crystal & symmetry & case & method & average volume per atom [A^3/atom] \\
\hline
TiWO5 & Amm2 & +3% uniaxial strain along [001] & DFT (r2SCAN) & 13 \\
V2W3C2N3 & Pm & -1.5% biaxial strain in the (001) plane & CHGNet 0.3.0 (machine-learned potential) & 10 \\
MgCdAlGa$_{3}$Se$_{8}$ & No. 160 & - & MACE-MPA-0 (machine-learned potential) & 24 \\
magnesium bismuth titanium oxide (MgBi$_{2}$TiO$_{6}$) & No. 146 & biaxially strained by -1.6% in the (0001) plane & PET-OMat-S (machine-learned potential) & 13 \\
Y$_{2}$ScBN$_{4}$ & No. 8 & - & MACE-MPA-0 (machine-learned potential) & 18 \\
indium gallium aluminum nitride (In$_{6}$GaAlN$_{8}$) & No. 156 & biaxially strained by +3% in the (0001) plane & MACE-MPA-0 (machine-learned potential) & 15 \\
barium europium tungsten oxide (Ba$_{2}$EuWO$_{6}$) & No. 12 & - & PBE+U & 16 \\
PbSi9 & R3m & at 4 GPa & DFT (r2SCAN) & 21 \\